Relaxed structures from a DFT study of CHCHCHC adsorbed on Ir(111) precovered with 3.9 N per nm²

They can include metastable forms and reference structures, such as a clean host or a free molecule. Learned potentials proposed many of the starting structures, and made any amorphous part.

A slab (C4H3Ir96N4), relaxed in rev-vdW-DF2 with the first 64 atoms held:
107
Lattice="10.9144 0 0 -5.4572 9.4522 0 0 0 27.5" pbc="T T F"
Ir 1.364 0.788 6
Ir 4.093 0.788 6
Ir 6.822 0.788 6
Ir 9.55 0.788 6
Ir 0 3.151 6
Ir 2.729 3.151 6
Ir 5.457 3.151 6
Ir 8.186 3.151 6
Ir -1.364 5.514 6
Ir 1.364 5.514 6
Ir 4.093 5.514 6
Ir 6.822 5.514 6
Ir -2.729 7.877 6
Ir 0 7.877 6
Ir 2.729 7.877 6
Ir 5.457 7.877 6
Ir 0 0 8.228
Ir 2.729 0 8.228
Ir 5.457 0 8.228
Ir 8.186 0 8.228
Ir -1.364 2.363 8.228
Ir 1.364 2.363 8.228
Ir 4.093 2.363 8.228
Ir 6.822 2.363 8.228
Ir -2.729 4.726 8.228
Ir 0 4.726 8.228
Ir 2.729 4.726 8.228
Ir 5.457 4.726 8.228
Ir -4.093 7.089 8.228
Ir -1.364 7.089 8.228
Ir 1.364 7.089 8.228
Ir 4.093 7.089 8.228
Ir 0 1.575 10.456
Ir 2.729 1.575 10.456
Ir 5.457 1.575 10.456
Ir 8.186 1.575 10.456
Ir -1.364 3.938 10.456
Ir 1.364 3.938 10.456
Ir 4.093 3.938 10.456
Ir 6.822 3.938 10.456
Ir -2.729 6.301 10.456
Ir 0 6.301 10.456
Ir 2.729 6.301 10.456
Ir 5.457 6.301 10.456
Ir -4.093 8.665 10.456
Ir -1.364 8.665 10.456
Ir 1.364 8.665 10.456
Ir 4.093 8.665 10.456
Ir 1.364 0.788 12.684
Ir 4.093 0.788 12.684
Ir 6.822 0.788 12.684
Ir 9.55 0.788 12.684
Ir 0 3.151 12.684
Ir 2.729 3.151 12.684
Ir 5.457 3.151 12.684
Ir 8.186 3.151 12.684
Ir -1.364 5.514 12.684
Ir 1.364 5.514 12.684
Ir 4.093 5.514 12.684
Ir 6.822 5.514 12.684
Ir -2.729 7.877 12.684
Ir 0 7.877 12.684
Ir 2.729 7.877 12.684
Ir 5.457 7.877 12.684
Ir 9.548 2.361 14.847
Ir 5.456 0.002 14.915
Ir 1.371 2.34 14.919
Ir 4.101 2.354 14.868
Ir 6.828 2.37 14.921
Ir 0.003 4.722 14.912
Ir 2.736 4.72 14.899
Ir 5.474 4.71 14.906
Ir 8.18 4.71 14.89
Ir -4.085 7.084 14.879
Ir -1.364 7.093 14.9
Ir 1.364 7.088 14.853
Ir 4.093 7.09 14.879
Ir -2.722 9.446 14.873
Ir 2.736 9.449 14.916
Ir -5.439 9.45 14.913
Ir 1.381 3.925 17.05
Ir 0.018 1.555 17.142
Ir -1.35 3.978 17.144
Ir 4.103 3.992 17.142
Ir -2.684 6.249 17.104
Ir 5.418 6.272 17.115
Ir 4.108 8.645 17.05
Ir 1.37 8.707 17.146
Ir 8.158 1.541 17.154
Ir 2.692 1.579 17.24
Ir 5.524 1.575 17.153
Ir -0.031 6.274 17.155
Ir 2.777 6.276 17.156
Ir -1.353 8.644 17.156
Ir -4.134 8.641 17.277
Ir 6.836 3.981 17.374
N -1.363 2.365 18.269
N 4.193 2.426 18.286
N 1.372 7.079 18.256
C 6.803 6.923 18.414
N -2.633 9.385 18.38
C 6.844 4.05 19.311
H 6.796 3.076 19.819
C 6.998 6.504 19.75
C 6.951 5.166 20.152
H -3.723 7.278 20.502
H 7.041 4.974 21.227

A slab (C4H3Ir96N4), relaxed in rev-vdW-DF2 with the first 64 atoms held:
107
Lattice="10.9144 0 0 -5.4572 9.4522 0 0 0 27.5" pbc="T T F"
Ir 1.364 0.788 6
Ir 4.093 0.788 6
Ir 6.822 0.788 6
Ir 9.55 0.788 6
Ir 0 3.151 6
Ir 2.729 3.151 6
Ir 5.457 3.151 6
Ir 8.186 3.151 6
Ir -1.364 5.514 6
Ir 1.364 5.514 6
Ir 4.093 5.514 6
Ir 6.822 5.514 6
Ir -2.729 7.877 6
Ir 0 7.877 6
Ir 2.729 7.877 6
Ir 5.457 7.877 6
Ir 0 0 8.228
Ir 2.729 0 8.228
Ir 5.457 0 8.228
Ir 8.186 0 8.228
Ir -1.364 2.363 8.228
Ir 1.364 2.363 8.228
Ir 4.093 2.363 8.228
Ir 6.822 2.363 8.228
Ir -2.729 4.726 8.228
Ir 0 4.726 8.228
Ir 2.729 4.726 8.228
Ir 5.457 4.726 8.228
Ir -4.093 7.089 8.228
Ir -1.364 7.089 8.228
Ir 1.364 7.089 8.228
Ir 4.093 7.089 8.228
Ir 0 1.575 10.456
Ir 2.729 1.575 10.456
Ir 5.457 1.575 10.456
Ir 8.186 1.575 10.456
Ir -1.364 3.938 10.456
Ir 1.364 3.938 10.456
Ir 4.093 3.938 10.456
Ir 6.822 3.938 10.456
Ir -2.729 6.301 10.456
Ir 0 6.301 10.456
Ir 2.729 6.301 10.456
Ir 5.457 6.301 10.456
Ir -4.093 8.665 10.456
Ir -1.364 8.665 10.456
Ir 1.364 8.665 10.456
Ir 4.093 8.665 10.456
Ir 1.364 0.788 12.684
Ir 4.093 0.788 12.684
Ir 6.822 0.788 12.684
Ir 9.55 0.788 12.684
Ir 0 3.151 12.684
Ir 2.729 3.151 12.684
Ir 5.457 3.151 12.684
Ir 8.186 3.151 12.684
Ir -1.364 5.514 12.684
Ir 1.364 5.514 12.684
Ir 4.093 5.514 12.684
Ir 6.822 5.514 12.684
Ir -2.729 7.877 12.684
Ir 0 7.877 12.684
Ir 2.729 7.877 12.684
Ir 5.457 7.877 12.684
Ir 2.727 4.728 14.847
Ir -4.09 7.097 14.845
Ir 5.459 0.002 14.908
Ir 8.185 0.005 14.871
Ir 4.112 2.341 14.939
Ir 1.371 2.368 14.936
Ir 6.829 2.351 14.857
Ir 9.553 2.354 14.925
Ir -2.727 4.728 14.903
Ir 0.006 4.726 14.852
Ir 5.453 4.731 14.901
Ir -1.372 7.09 14.904
Ir 1.361 7.077 14.914
Ir 4.098 7.103 14.914
Ir -5.451 9.444 14.918
Ir -2.727 9.447 14.856
Ir 6.82 3.932 17.044
Ir 0.006 1.575 17.068
Ir 2.755 1.594 17.146
Ir -1.385 3.944 17.142
Ir -2.737 6.271 17.144
Ir 2.761 6.319 17.138
Ir 5.444 6.296 17.134
Ir 1.312 8.61 17.104
Ir -1.339 8.658 17.143
Ir 1.363 3.897 17.248
Ir 4.137 3.92 17.15
Ir -0.035 6.346 17.154
Ir 4.081 8.661 17.163
Ir 5.475 1.601 17.283
Ir 8.233 1.655 17.301
Ir -4.139 8.698 17.263
N 2.826 0.044 18.323
N -0.095 4.794 18.323
N 2.829 4.779 18.308
N 6.82 6.985 18.32
C 2.771 9.416 18.415
C 6.878 2.13 18.782
C 1.587 9.189 19.204
C 6.25 0.964 19.346
H 6.839 3.08 19.343
H 1.473 8.351 19.896
H 5.487 1.042 20.127

A slab (C4H3Ir96N4), relaxed in rev-vdW-DF2 with the first 64 atoms held:
107
Lattice="10.9144 0 0 -5.4572 9.4522 0 0 0 27.5" pbc="T T F"
Ir 1.364 0.788 6
Ir 4.093 0.788 6
Ir 6.822 0.788 6
Ir 9.55 0.788 6
Ir 0 3.151 6
Ir 2.729 3.151 6
Ir 5.457 3.151 6
Ir 8.186 3.151 6
Ir -1.364 5.514 6
Ir 1.364 5.514 6
Ir 4.093 5.514 6
Ir 6.822 5.514 6
Ir -2.729 7.877 6
Ir 0 7.877 6
Ir 2.729 7.877 6
Ir 5.457 7.877 6
Ir 0 0 8.228
Ir 2.729 0 8.228
Ir 5.457 0 8.228
Ir 8.186 0 8.228
Ir -1.364 2.363 8.228
Ir 1.364 2.363 8.228
Ir 4.093 2.363 8.228
Ir 6.822 2.363 8.228
Ir -2.729 4.726 8.228
Ir 0 4.726 8.228
Ir 2.729 4.726 8.228
Ir 5.457 4.726 8.228
Ir -4.093 7.089 8.228
Ir -1.364 7.089 8.228
Ir 1.364 7.089 8.228
Ir 4.093 7.089 8.228
Ir 0 1.575 10.456
Ir 2.729 1.575 10.456
Ir 5.457 1.575 10.456
Ir 8.186 1.575 10.456
Ir -1.364 3.938 10.456
Ir 1.364 3.938 10.456
Ir 4.093 3.938 10.456
Ir 6.822 3.938 10.456
Ir -2.729 6.301 10.456
Ir 0 6.301 10.456
Ir 2.729 6.301 10.456
Ir 5.457 6.301 10.456
Ir -4.093 8.665 10.456
Ir -1.364 8.665 10.456
Ir 1.364 8.665 10.456
Ir 4.093 8.665 10.456
Ir 1.364 0.788 12.684
Ir 4.093 0.788 12.684
Ir 6.822 0.788 12.684
Ir 9.55 0.788 12.684
Ir 0 3.151 12.684
Ir 2.729 3.151 12.684
Ir 5.457 3.151 12.684
Ir 8.186 3.151 12.684
Ir -1.364 5.514 12.684
Ir 1.364 5.514 12.684
Ir 4.093 5.514 12.684
Ir 6.822 5.514 12.684
Ir -2.729 7.877 12.684
Ir 0 7.877 12.684
Ir 2.729 7.877 12.684
Ir 5.457 7.877 12.684
Ir 8.181 0.003 14.911
Ir -1.352 2.367 14.899
Ir 1.362 2.37 14.921
Ir 4.092 2.365 14.9
Ir 6.821 2.366 14.893
Ir 0.003 4.727 14.852
Ir 2.725 4.727 14.863
Ir 5.459 4.724 14.914
Ir 8.176 4.73 14.926
Ir -4.089 7.09 14.858
Ir -1.358 7.09 14.898
Ir 1.362 7.077 14.919
Ir 4.103 7.084 14.925
Ir -2.732 9.438 14.923
Ir 0 9.448 14.852
Ir 5.46 9.443 14.857
Ir 0.002 1.57 17.142
Ir 2.731 1.569 17.056
Ir 5.462 1.614 17.149
Ir 8.195 1.609 17.058
Ir -2.716 6.305 17.115
Ir -0.03 6.295 17.14
Ir 5.444 6.277 17.123
Ir -1.363 8.649 17.142
Ir -1.412 3.902 17.161
Ir 1.368 3.886 17.235
Ir 4.137 3.902 17.15
Ir 2.75 6.342 17.162
Ir 1.4 8.631 17.161
Ir 4.024 8.652 17.161
Ir 6.83 3.891 17.254
Ir -4.054 8.686 17.272
N 5.47 0.01 18.273
N 10.791 0.039 18.336
N -0.099 4.76 18.311
N 2.832 4.774 18.304
C -4.023 7.009 18.41
C 6.694 4.032 19.256
C 6.028 6.433 19.379
H 6.896 3.114 19.82
C 6.261 5.121 19.949
H 5.383 7.126 19.934
H 6.045 5.014 21.019

A slab (C4H3Ir96N4), relaxed in rev-vdW-DF2 with the first 64 atoms held:
107
Lattice="10.9144 0 0 -5.4572 9.4522 0 0 0 27.5" pbc="T T F"
Ir 1.364 0.788 6
Ir 4.093 0.788 6
Ir 6.822 0.788 6
Ir 9.55 0.788 6
Ir 0 3.151 6
Ir 2.729 3.151 6
Ir 5.457 3.151 6
Ir 8.186 3.151 6
Ir -1.364 5.514 6
Ir 1.364 5.514 6
Ir 4.093 5.514 6
Ir 6.822 5.514 6
Ir -2.729 7.877 6
Ir 0 7.877 6
Ir 2.729 7.877 6
Ir 5.457 7.877 6
Ir 0 0 8.228
Ir 2.729 0 8.228
Ir 5.457 0 8.228
Ir 8.186 0 8.228
Ir -1.364 2.363 8.228
Ir 1.364 2.363 8.228
Ir 4.093 2.363 8.228
Ir 6.822 2.363 8.228
Ir -2.729 4.726 8.228
Ir 0 4.726 8.228
Ir 2.729 4.726 8.228
Ir 5.457 4.726 8.228
Ir -4.093 7.089 8.228
Ir -1.364 7.089 8.228
Ir 1.364 7.089 8.228
Ir 4.093 7.089 8.228
Ir 0 1.575 10.456
Ir 2.729 1.575 10.456
Ir 5.457 1.575 10.456
Ir 8.186 1.575 10.456
Ir -1.364 3.938 10.456
Ir 1.364 3.938 10.456
Ir 4.093 3.938 10.456
Ir 6.822 3.938 10.456
Ir -2.729 6.301 10.456
Ir 0 6.301 10.456
Ir 2.729 6.301 10.456
Ir 5.457 6.301 10.456
Ir -4.093 8.665 10.456
Ir -1.364 8.665 10.456
Ir 1.364 8.665 10.456
Ir 4.093 8.665 10.456
Ir 1.364 0.788 12.684
Ir 4.093 0.788 12.684
Ir 6.822 0.788 12.684
Ir 9.55 0.788 12.684
Ir 0 3.151 12.684
Ir 2.729 3.151 12.684
Ir 5.457 3.151 12.684
Ir 8.186 3.151 12.684
Ir -1.364 5.514 12.684
Ir 1.364 5.514 12.684
Ir 4.093 5.514 12.684
Ir 6.822 5.514 12.684
Ir -2.729 7.877 12.684
Ir 0 7.877 12.684
Ir 2.729 7.877 12.684
Ir 5.457 7.877 12.684
Ir -1.365 2.364 14.846
Ir 0.017 0.002 14.91
Ir 5.457 0.003 14.912
Ir 1.374 2.342 14.916
Ir 4.1 2.355 14.868
Ir 6.829 2.37 14.921
Ir -2.72 4.719 14.904
Ir 0.01 4.723 14.91
Ir 2.738 4.722 14.898
Ir 5.476 4.715 14.913
Ir -4.085 7.086 14.884
Ir -1.364 7.084 14.918
Ir 1.365 7.089 14.851
Ir 4.095 7.089 14.88
Ir -2.723 9.446 14.87
Ir 2.737 9.449 14.912
Ir 4.106 8.65 17.048
Ir 0.022 1.559 17.139
Ir 1.388 3.925 17.052
Ir -1.331 3.971 17.14
Ir 4.103 3.991 17.147
Ir -2.667 6.255 17.145
Ir 5.408 6.271 17.127
Ir -1.343 8.646 17.148
Ir 8.163 1.535 17.151
Ir 2.7 1.585 17.239
Ir 5.526 1.569 17.152
Ir 6.836 3.954 17.227
Ir -0.012 6.276 17.157
Ir 2.78 6.276 17.161
Ir -4.13 8.667 17.25
Ir 1.374 8.702 17.151
N -1.362 2.364 18.266
N 4.204 2.425 18.291
N 1.379 7.081 18.271
C 6.732 6.993 18.393
N -2.622 9.385 18.37
C 6.918 4.046 19.224
C -3.333 6.436 19.385
H 6.684 3.119 19.761
C 7.345 5.122 19.944
H -2.71 7.138 19.951
H 7.54 5.006 21.017

A slab (C4H3Ir96N4), relaxed in rev-vdW-DF2 with the first 64 atoms held:
107
Lattice="10.9144 0 0 -5.4572 9.4522 0 0 0 27.5" pbc="T T F"
Ir 1.364 0.788 6
Ir 4.093 0.788 6
Ir 6.822 0.788 6
Ir 9.55 0.788 6
Ir 0 3.151 6
Ir 2.729 3.151 6
Ir 5.457 3.151 6
Ir 8.186 3.151 6
Ir -1.364 5.514 6
Ir 1.364 5.514 6
Ir 4.093 5.514 6
Ir 6.822 5.514 6
Ir -2.729 7.877 6
Ir 0 7.877 6
Ir 2.729 7.877 6
Ir 5.457 7.877 6
Ir 0 0 8.228
Ir 2.729 0 8.228
Ir 5.457 0 8.228
Ir 8.186 0 8.228
Ir -1.364 2.363 8.228
Ir 1.364 2.363 8.228
Ir 4.093 2.363 8.228
Ir 6.822 2.363 8.228
Ir -2.729 4.726 8.228
Ir 0 4.726 8.228
Ir 2.729 4.726 8.228
Ir 5.457 4.726 8.228
Ir -4.093 7.089 8.228
Ir -1.364 7.089 8.228
Ir 1.364 7.089 8.228
Ir 4.093 7.089 8.228
Ir 0 1.575 10.456
Ir 2.729 1.575 10.456
Ir 5.457 1.575 10.456
Ir 8.186 1.575 10.456
Ir -1.364 3.938 10.456
Ir 1.364 3.938 10.456
Ir 4.093 3.938 10.456
Ir 6.822 3.938 10.456
Ir -2.729 6.301 10.456
Ir 0 6.301 10.456
Ir 2.729 6.301 10.456
Ir 5.457 6.301 10.456
Ir -4.093 8.665 10.456
Ir -1.364 8.665 10.456
Ir 1.364 8.665 10.456
Ir 4.093 8.665 10.456
Ir 1.364 0.788 12.684
Ir 4.093 0.788 12.684
Ir 6.822 0.788 12.684
Ir 9.55 0.788 12.684
Ir 0 3.151 12.684
Ir 2.729 3.151 12.684
Ir 5.457 3.151 12.684
Ir 8.186 3.151 12.684
Ir -1.364 5.514 12.684
Ir 1.364 5.514 12.684
Ir 4.093 5.514 12.684
Ir 6.822 5.514 12.684
Ir -2.729 7.877 12.684
Ir 0 7.877 12.684
Ir 2.729 7.877 12.684
Ir 5.457 7.877 12.684
Ir -1.363 2.368 14.846
Ir 2.73 4.725 14.849
Ir -2.729 9.444 14.847
Ir 1.363 2.353 14.914
Ir 4.096 2.358 14.917
Ir 6.838 2.379 14.894
Ir 0.013 4.725 14.922
Ir 5.469 4.724 14.908
Ir 8.178 4.71 14.901
Ir -4.083 7.085 14.874
Ir -1.363 7.095 14.899
Ir 1.366 7.078 14.861
Ir 4.089 7.075 14.905
Ir -5.442 9.446 14.919
Ir 0.004 9.445 14.906
Ir 2.744 9.446 14.919
Ir 0.015 1.558 17.141
Ir 2.732 1.563 17.148
Ir 5.512 1.596 17.079
Ir 1.374 3.894 17.138
Ir 4.148 3.882 17.148
Ir -1.353 3.987 17.142
Ir -2.691 6.254 17.113
Ir 5.464 6.285 17.098
Ir 4.108 8.637 17.055
Ir -1.334 8.677 17.149
Ir 8.15 1.545 17.151
Ir -0.053 6.302 17.158
Ir 2.773 6.32 17.235
Ir 1.365 8.719 17.154
Ir -4.125 8.644 17.306
Ir 6.792 3.947 17.392
N 9.543 2.362 18.256
N 2.752 4.612 18.289
N 1.277 7.141 18.297
N 2.834 0.038 18.351
C 6.83 6.92 18.438
C 6.845 4.034 19.331
H 6.848 3.063 19.846
C 6.904 6.496 19.785
C 6.894 5.153 20.174
H -3.936 7.268 20.56
H 6.944 4.959 21.251
